Simulation summary

Nb1 O6 Sr2 Zr1 [I4/m, no. 87] by SCAN => density of states within about 0.2 eV of the Fermi level 0.250 states/eV per atom
TaNbO5 [Pmm2], +2% biaxial strain in the (100) plane by HSE06@PBE => theoretical band gap 4.1 eV
Ni2 Pd1 [P-3m1, no. 164] by PBEsol (remark: doubtful) => density of states within about 0.2 eV of the Fermi level 1.670 states/eV per atom, largest spin moment on one atom 0.720 μB
Be1 Cd1 Hg1 Te3 [P3m1, no. 156], uniaxial strain ∥ [1-100]: +1.5%, transverse dimensions constant by MACE-MPA-0 (machine-learned potential) => energy relative to the unstrained cell 1.328 meV/atom, uniaxial stress, positive in tension 0.873 GPa
body-centered tetragonal ZnO, biaxially strained by +0.5% in the (001) plane by PBE (remark: doubtful) => static dielectric constant 10; vs measured: unstrained ZnO (wurtzite, P63mc): static permittivity = 8.5 (averaged)
ordered Mg0.5Zn0.5O [P3m1, no. 156], +2% uniaxial strain parallel to [0001] by HSE06@PBE => theoretical band gap 3.3 eV; vs measured: Mg0.5Zn0.5O (alloy): band gap = 4.5 eV (film)
LaCo2As2 [I4/mmm], +3% biaxial strain in the (001) plane by PBEsol => strain normal to the (001) plane -3.401 %
chalcopyrite CuInSe2 [I-42d], +1% biaxial strain in the (110) plane by PBE => energy relative to the unstrained cell 1.390 meV/atom, mean in-plane stress, positive in tension 0.925 GPa
Si2GeSn [P3m1], +3% uniaxial strain along [11-20] by PET-OMat-S (machine-learned potential) => energy relative to the unstrained cell 6.006 meV/atom, uniaxial stress, positive in tension 2.614 GPa
Pt1 Re2 Ru1 Si2 [Pmn21, no. 31], biaxially strained by +0.8% in the (010) plane by PBEsol => theoretical band gap 0.0 eV
ordered YSc0.5In0.5N2 [R3m, no. 160], biaxially strained by -4.5% in the (0001) plane by vdW-DF-C09 => theoretical band gap 0.3 eV
NaS [P63/mmc], at 6 GPa by HSE06@PBE => theoretical band gap 2.5 eV
C1 S8 Si2 Sn1 [P3m1, no. 156] by PBE+D3(BJ) (remark: doubtful: it includes the strain energy of another functional's geometry) => formation energy 0.2 eV/atom
Hf1 N2 Nb1 [P3m1, no. 156] by MACE-MPA-0 (machine-learned potential) (remark: doubtful: it relaxed to a cell whose proportions differ from the given one's by over 8%) => lowest optical phonon at the zone centre (negative if imaginary) 71.54 cm⁻¹
Al1 Ga2 O6 Sc1 [R3, no. 146] by PBE => volume 10 Å³/atom
Si2C3 [I-4m2], -1.2% uniaxial strain along [001] by r2SCAN (remark: doubtful) => hole mass (harmonic mean over directions) 0.666 m_e
Ba2 O1 S1 [R-3m, no. 166], biaxially strained by +2% in the (0001) plane by PBE+D3(BJ) => energy relative to the unstrained cell 6.322 meV/atom, mean in-plane stress, positive in tension 1.832 GPa
ordered Zr0.5Hf0.5N [P4/mmm, no. 123], at the lattice parameters of ZrTiN2 by PBEsol => density of states within about 0.2 eV of the Fermi level 0.280 states/eV per atom, mean Fermi velocity 10.84 10⁵ m/s, shear modulus (Hill average) 200.8 GPa, Young's modulus (Hill average) 513.2 GPa, elastic constant C11 636.2 GPa, elastic constant C12 352.1 GPa
In3AlO6 [R3] by PBEsol (remark: doubtful: it includes the strain energy of another functional's geometry) => formation energy -1.9 eV/atom
sphalerite-type CdTe, at 2 GPa by PBEsol => lattice constant a 6.400 Å, density 6.082 g/cm³, mean distance to the nearest neighbour 2.771 Å, shortest distance from Te to its first shell of neighbours 2.771 Å, longest distance from Te to its first shell of neighbours 2.771 Å, change in volume -4.246 %; vs measured: CdTe (cubic, F-43m) at ambient pressure: a = 6.477 Å; CdTe (zincblende, F-43m) at ambient pressure: density = 5.87 g/cm³
Al2 Cu1 [P-3m1, no. 164], +0.5% uniaxial strain parallel to [1-100] by PBEsol => mean transverse strain -0.135 %
Br3 Ti1, freestanding sheet by r2SCAN => formation energy -1.6 eV/atom
Ba1 Te3 Ti1 [P63/mmc, no. 194], biaxially strained by -1% in the (0001) plane by r2SCAN => lattice constant a 7.611 Å, lattice constant c 6.410 Å, density 5.866 g/cm³, mean distance to the nearest neighbour 2.979 Å, shortest distance from Te to its first shell of neighbours 2.772 Å, longest distance from Te to its first shell of neighbours 2.772 Å
Al2 Ba1 [Fd-3m, no. 227] by PW91 (remark: without LO-TO splitting) => highest zone-center phonon frequency 238 cm-1